Calculated properties

Q: What does DD-r2SCANH with spin-orbit coupling give for Cs5RbPtTe2 in Pnma?
A: The calculated energy gap is 3.20 eV.

Task: estimate the revTPSS result for Ca2IrPd7Al2 in Pmmm.
Answer: calculated energy gap 0.00 eV

Task: estimate the hybrid DFT (HSE06) result for Sr5(AsO4)3F apatite.
Answer: calculated energy gap 6.10 eV

Q: What does hybrid DFT (HSE06) give for Ag2BeSiSe2S2 in C2?
A: The calculated energy gap is 2.81 eV.

Q: What does r2SCAN+rVV10 give for Mg3Si4O10(O2) in P-1?
A: The calculated energy gap is 3.90 eV.

Task: estimate the DFT (r2SCAN) result for RbHgF3 in Pnma.
Answer: calculated energy gap 1.37 eV

Task: estimate the r2SCAN+rVV10 result for Pr5Sb2Te2 in P4/nmm (remark: 4f levels left out).
Answer: calculated energy gap 0.00 eV

Q: What does HSE06+D3 give for AgZn2AlSe4 in I-4?
A: The calculated energy gap is 2.22 eV.